Simulation summary

MACE-MPA-0 (machine-learned potential) run on VNi5 in Cmmm finished: lowest zone-center optical phonon frequency (negative if imaginary) = 149.9 cm⁻¹